Task: estimate the r2SCAN on r2SCAN+rVV10 geometries result for an O atom (bonded to C, and to Zr of the surface; O-C 1.17 Å, O-surface Zr 2.44 Å; one of 2 alike) of intact adsorbed Mo(CO)6 on clean (-111) face of ZrO2 in the monoclinic phase (surface coverage 0.75 nm⁻²).
Answer: Bader charge of O (ground state) -1.23 e, Bader charge of O (with the core hole, counting its charge) -0.76 e, adsorbate's gain of Bader electrons with the core hole (which overstates the charge transfer) 0.16 and range of the initial-state O 1s shifts over the like atoms (highest less lowest) 0.15 eV

Task: estimate the r2SCAN on r2SCAN+rVV10 geometries result for an O atom (bonded to C and Hf) of intact adsorbed Hf(OMe)4 on (0001)-oriented α-Al2O3 with its surface hydroxylated to 15.3 bridging OH per nm² (surface coverage 0.73 nm⁻²).
Answer: Bader charge of O (ground state) -1.19 e, Bader charge of O (with the core hole, counting its charge) -0.70 e and adsorbate's gain of Bader electrons with the core hole (which overstates the charge transfer) 0.14

Task: estimate the r2SCAN result for O bound to a monovacancy in Hf (space group P6_3/mmc) (O adjacent to 5 Hf).
Answer: Bader charge of O -1.43 e and Bader volume of O 11.3 Å³

Q: What does r2SCAN give for the Sn_In-Mg_Zn associate in InGaZnO4 (space group P2/m) (Ga and Zn arranged in rows, +1 charge state, 6-fold oxygen-coordinated In site, bond lengths 2.17 to 2.23 Å)?
A: The Bader charge of O (mean over 2 atoms 3.1 Å from the defect's centre, the lower in value of 2 sorts there) is -1.38 e, the Bader charge of O (one atom 3.1 Å from the defect's centre, the higher in value of 2 sorts there) is -1.30 e, the Bader charge of O (one atom 3.8 Å from the defect's centre, the lower in value of 2 sorts there) is -1.34 e, the Bader charge of O (one atom 3.8 Å from the defect's centre, the higher in value of 2 sorts there) is -1.28 e, the Bader charge of Ga (one atom 4.1 Å from the defect's centre) is 1.92 e and the Bader charge of Ga (one atom 4.7 Å from the defect's centre) is 1.92 e.

Q: What does r2SCAN on r2SCAN+rVV10 geometries give for an O atom (in O2S; bonded to S) of reacted SO2 (inserted into a surface Si-Si bond) on H-terminated Si(100)-(2×1) (one H per dimer atom) (surface coverage 0.85 nm⁻²) (remark: other products may be lower)?
A: The Bader charge of O (ground state) is -1.24 e, the Bader charge of O (with the core hole, counting its charge) is -0.72 e and the adsorbate's gain of Bader electrons with the core hole (which overstates the charge transfer) is 0.43.

Task: estimate the r2SCAN on r2SCAN+rVV10 geometries result for a surface O atom (bonded to 3 Zn, and to Zn of the adsorbate; 0.1 Å below the adsorbate-free surface's top heavy atom) beside the adsorbed product of the step O-ZnEt* + O3 → O-Zn(OOOEt)* (earlier: ZnEt2 binds at O-H and loses Et as C2H6) on hydroxyl-covered wurtzite-type ZnO(0001) bearing 5.6 bridge-bonded OH groups per square nanometer (surface coverage 0.92 nm⁻²) (remark: the slab has an unscreened polarization field; the product may have lower forms).
Answer: Bader charge of O (ground state) -1.24 e and Bader charge of O (with the core hole, counting its charge) -0.80 e

Task: estimate the r2SCAN on r2SCAN+rVV10 geometries result for an O atom (in C4H10OSi; bonded to C and Si; accepting an H bond from O) of the adsorbed product of the step O-H* + O-Si(nPr)(OMe)2* → (O)2Si(nPr)(OMe)* + MeOH (earlier: Si(nPr)(OMe)3 binds at O-H and loses OMe as MeOH) on amorphous SiO2 surface with OH at an areal density of 4.1 nm⁻² (surface coverage 0.69 nm⁻²) (remark: one small patch, and a learned potential made the glass; the surface is metastable, as it has a lower form; the product may have lower forms).
Answer: Bader charge of O (ground state) -1.40 e, Bader charge of O (with the core hole, counting its charge) -0.79 e and adsorbate's gain of Bader electrons with the core hole (which overstates the charge transfer) 0.12

Task: estimate the r2SCAN result for an O atom (bonded to 3 Hf at 1.97 to 2.08 Å; 4.1 Å into the amorphous HfO2 from the electrode's outer plane) in a stack of HfO2 (amorphous) contacted on both sides by Ti3AlC(001) (remark: one small model of the interface; the stack's own moments are left out).
Answer: Bader charge of O (ground state) -1.28 e and gain of electrons on the atom with a core hole (in the bands within about 1 eV of the Fermi level) 0.00

Task: estimate the r2SCAN result for a H_i center in rutile SnO2 (space group P4_2/mnm) (charge +1, atom: O with 1 H at 0.99 Å and 3 Sn at 2.19 to 2.21 Å, 1.0 Å from the defect).
Answer: Bader charge of O (ground state) -1.32 e and change in the Bader charge of O (from the perfect crystal) -0.03 e

Task: estimate the r2SCAN result for an O atom (bonded to 3 Hf at 2.01 to 2.14 Å; 5.0 Å into the amorphous HfO2 from the electrode's outer plane) in a stack of amorphous HfO2 between Ru(0001) electrodes (remark: one small model of the interface; the stack has a lower, rebuilt form).
Answer: Bader charge of O (ground state) -1.33 e and gain of electrons on the atom with a core hole (in the bands within about 1 eV of the Fermi level) 0.00

Q: What does r2SCAN give for a Bi_Ga center in beta-Ga2O3 (space group C2/m) (charge 0, on the Ga site with 6 O at 1.94 to 2.07 Å, atom: O with 2 Ga at 1.81 Å and 1 Bi at 2.22 Å, 2.2 Å from the defect)?
A: The Bader charge of O (ground state) is -1.30 e and the change in the Bader charge of O (from the perfect crystal) is 0.00 e.

Task: estimate the r2SCAN result for the H_i-Zr_Hf associate in monoclinic HfO2 (in the q = -1 charge state).
Answer: Bader charge of O (mean over 2 atoms 3.0 Å from the defect's centre) -1.35 e, Bader charge of O (mean over 2 atoms 3.2 Å from the defect's centre) -1.35 e, Bader charge of Hf (one atom 3.3 Å from the defect's centre) 2.64 e, Bader charge of O (one atom 3.4 Å from the defect's centre) -1.30 e, Bader charge of O (one atom 3.5 Å from the defect's centre) -1.30 e and Bader charge of Hf (one atom 3.6 Å from the defect's centre) 2.64 e

Q: What does r2SCAN on r2SCAN+rVV10 geometries give for a surface O atom (bonded to 3 Ru, and to Mo of the adsorbate; 0.1 Å above the adsorbate-free surface's top heavy atom) beside intact adsorbed MoF6 on Ru(0001)-p(2×2)-O (θ = 1/4, hcp sites) (surface coverage 0.99 nm⁻²) (remark: partly dissociated, with a bond stretched by over 18%)?
A: The Bader charge of O (ground state) is -0.94 e and the Bader charge of O (with the core hole, counting its charge) is -0.69 e.

Q: What does r2SCAN give for an extra O atom in amorphous TaC (in one cell, at the most stable site, with nearby atoms Ta 1.98, Ta 2.12, Ta 2.25 Å away) (remark: a most stable site has a host atom moved to another place, and a lower one may have been missed; a learned potential made the glass)?
A: The Bader charge of O is -1.33 e, the rough partial volume of O is 4.3 Å³ and the largest displacement of a host atom (one of C) is 2.70 Å.

Q: What does r2SCAN give for a N_O center in rhombohedral LaAlO3 (space group R-3c) (in the q = -1 charge state)?
A: The Bader charge of O (one atom 3.6 Å from the defect's centre) is -1.56 e and the Bader charge of O (one atom 3.8 Å from the defect's centre) is -1.55 e.

Q: What does r2SCAN give for the H_i-Mg_Hf associate in ordered Hf0.5Zr0.5O2 (space group Pc) (polar orthorhombic phase, alternating Hf/Zr (001) layers, charge state -1)?
A: The Bader charge of O (one atom 1.2 Å from the defect's centre) is -1.38 e, the Bader charge of O (one atom 1.8 Å from the defect's centre) is -1.34 e, the Bader charge of O (one atom 2.0 Å from the defect's centre) is -1.34 e, the Bader charge of O (one atom 2.8 Å from the defect's centre) is -1.36 e, the Bader charge of O (mean over 2 atoms 2.9 Å from the defect's centre) is -1.35 e and the Bader charge of O (one atom 3.0 Å from the defect's centre) is -1.36 e.

Task: estimate the r2SCAN result for an O atom (bonded to 2 Al at 1.73 to 1.75 Å with an angle of 145°; 4.1 Å into the amorphous Al2O3 from the electrode's outer plane) in a stack of TiN(001)/amorphous Al2O3/TiN(001) with an excess of 5.2 O atoms nm⁻² (remark: one small model of the interface; the stack has a lower, rebuilt form).
Answer: Bader charge of O (ground state) -1.68 e and gain of electrons on the atom with a core hole (in the bands within about 1 eV of the Fermi level) 0.00

Q: What does r2SCAN on r2SCAN+rVV10 geometries give for an O atom (bonded to C; O-C 1.15 Å) of intact adsorbed W(CO)6 on MgO(100) (clean surface) (surface coverage 0.71 nm⁻²)?
A: The Bader charge of O (ground state) is -1.15 e, the Bader charge of O (with the core hole, counting its charge) is -0.69 e and the adsorbate's gain of Bader electrons with the core hole (which overstates the charge transfer) is 0.16.

Q: What does r2SCAN give for a H_i center in wurtzite BeO (space group P6_3mc) (charge -1, atom: O with 4 Be at 1.58 to 1.68 Å, 2.0 Å from the defect)?
A: The Bader charge of O (ground state) is -1.72 e and the change in the Bader charge of O (from the perfect crystal) is 0.00 e.

Task: estimate the r2SCAN result for O migration by the interstitial mechanism in Os (space group P63/mmc) (at the highest saddle for diffusion along [001], O next to 3 Os).
Answer: Bader charge of O -0.93 e and Bader volume of O 6.6 Å³

Task: estimate the r2SCAN on r2SCAN+rVV10 geometries result for an O atom (bonded to N, and to Ti of the surface) of intact adsorbed NO on TiN(100) (clean surface) (surface coverage 0.86 nm⁻²).
Answer: Bader charge of O (ground state) -0.70 e, Bader charge of O (with the core hole, counting its charge) -0.51 e and adsorbate's gain of Bader electrons with the core hole (which overstates the charge transfer) 0.81

Q: What does r2SCAN give for a Zr_In center in bixbyite In2O3 (space group Ia-3) (In site (6 × O, 2.13–2.23 Å), q = +1)?
A: The Bader charge of O (mean over 4 atoms 2.1 Å from the defect's centre) is -1.31 e, the Bader charge of O (mean over 2 atoms 2.2 Å from the defect's centre) is -1.32 e, the Bader charge of In (mean over 6 atoms 3.4 Å from the defect's centre) is 1.93 e, the Bader charge of O (mean over 2 atoms 3.8 Å from the defect's centre) is -1.28 e and the Bader charge of In (one atom 3.9 Å from the defect's centre) is 1.94 e.

Q: What does r2SCAN on r2SCAN+rVV10 geometries give for an O atom (bonded to C, and to Ru of the surface; one of 2 alike) of intact adsorbed CoCp(CO)2 on bare RuAl(110) (coverage 1.00 per nm²)?
A: The Bader charge of O (ground state) is -1.14 e, the Bader charge of O (with the core hole, counting its charge) is -0.76 e and the adsorbate's gain of Bader electrons with the core hole (which overstates the charge transfer) is 0.88.

Q: What does r2SCAN on r2SCAN+rVV10 geometries give for an O atom (in ClMoO2; bonded to Mo; one of 2 alike) of the adsorbed product of the step O-H* + MoO2Cl2 → O-MoO2Cl* + HCl on AlN(10-10) surface with every topmost Al capped by one OH and every topmost N by one H (surface coverage 1.08 nm⁻²) (remark: the surface is metastable, as it has a lower form; the product may have lower forms)?
A: The Bader charge of O (ground state) is -0.79 e, the Bader charge of O (with the core hole, counting its charge) is -0.51 e, the adsorbate's gain of Bader electrons with the core hole (which overstates the charge transfer) is 0.28 and the range of the initial-state O 1s shifts over the like atoms (highest less lowest) is 0.06 eV.

Q: What does r2SCAN give for O trapped at a vacancy of Co in CoSi (space group P213) (O next to 2 Si and 1 Co)?
A: The Bader charge of O is -1.59 e and the Bader volume of O is 9.8 Å³.

Q: What does r2SCAN on r2SCAN+rVV10 geometries give for a surface O atom (bonded to 3 Mo, and to Si of the adsorbate; 0.3 Å above the adsorbate-free surface's top heavy atom) beside reacted SiH4 (split into SiH3 (on O) and H (on Mo)) on Mo(110), with half a layer of O in threefold hollows (2×1) (coverage 0.89 per nm²) (remark: other products may be lower)?
A: The Bader charge of O (ground state) is -1.44 e and the Bader charge of O (with the core hole, counting its charge) is -0.92 e.

Q: What does r2SCAN give for an O atom (bonded to 1 Ti at 1.80 Å and 2 Hf at 2.08 to 2.21 Å; bonded to the added Ti; 3.9 Å into the amorphous HfO2 from the electrode's outer plane) at Ti on Hf's site (2.6 Å into the amorphous HfO2 from the electrode's outer plane) in a stack of amorphous HfO2 between TiN(001) electrodes with 5.2 more O per nm² (remark: one small model of the interface; the stack has a lower, rebuilt form)?
A: The Bader charge of O (ground state) is -1.18 e and the gain of electrons on the atom with a core hole (in the bands within about 1 eV of the Fermi level) is 0.00.

Q: What does r2SCAN on r2SCAN+rVV10 geometries give for an O atom (bonded to C) of gaseous isocyanic acid (HNCO) (isolated molecule)?
A: The Bader charge of O (ground state) is -1.14 e and the Bader charge of O (with the core hole, counting its charge) is -0.59 e.

Q: What does r2SCAN give for an O atom (bonded to 2 Hf at 2.00 to 2.11 Å and 1 Zr at 2.09 Å; 3.9 Å into the orthorhombic Hf0.5Zr0.5O2 from the electrode's outer plane that the polarization points towards) in a stack of orthorhombic Hf0.5Zr0.5O2 between TiN(111) electrodes with 5.6 more O per nm² (remark: one small model of the interface; the oxide has a head-to-head domain wall)?
A: The Bader charge of O (ground state) is -1.33 e.

Task: estimate the r2SCAN on r2SCAN+rVV10 geometries result for an O atom (in C5MoO5; bonded to C; one of 5 alike) of reacted Mo(CO)6 (split into C5MoO5 (on Ge) and CO (on Ge)) on bare Ge(100), with buckled dimers (p(2×2)) (coverage 0.78 per nm²) (remark: other products may be lower).
Answer: Bader charge of O (ground state) -1.16 e and range of the initial-state O 1s shifts over the like atoms (highest less lowest) 0.34 eV

Task: estimate the r2SCAN on r2SCAN+rVV10 geometries result for an O atom (in C5O5W; bonded to C, and to 2 W of the surface) of the adsorbed product of the step W(CO)6 → W(CO)5* + CO* on bare W(110) slab (surface coverage 0.88 nm⁻²) (remark: the product may have lower forms).
Answer: Bader charge of O (ground state) -1.12 e, Bader charge of O (with the core hole, counting its charge) -0.75 e and adsorbate's gain of Bader electrons with the core hole (which overstates the charge transfer) 0.80

Q: What does r2SCAN give for Al on Ga's site next to O on N's site in wurtzite GaN (space group P63mc) (charge +1, atom: O with 1 Al at 1.90 Å and 3 Ga at 2.06 to 2.08 Å, part of the defect)?
A: The Bader charge of O (ground state) is -1.44 e.